| Formula | Symmetry | Theory | Heat of formation [eV/atom] |
|---|---|---|---|
| orthorhombic Sr$_{4}$Hf$_{4}$O$_{11}$ | Pmm2 | SevenNet-0 (machine-learned potential) | -3.2 |